monoclinic Co2LuY (Pm)
functional: MS-B86bl
remark: doubtful: it includes the strain energy of another functional's geometry
energy of mixing ΔE_mix (reference states: YCo and LuCo, both in space group Cmcm): 2.709 meV/atom